{"compound": "Cu2InSn", "space_group": "P4/mmm, tetragonal", "method": "PET-OMat-S (machine-learned potential)", "remark": "doubtful: it relaxed to a cell whose proportions differ from the given one's by over 8%", "lowest optical phonon at the zone centre (negative if imaginary) [cm⁻¹]": -44.12}